Calculated properties

formula & space group & method & formation energy [eV/atom] \\
\hline
SrAgAs & P63/mmc, #194 & r2SCAN meta-GGA & -0.9 \\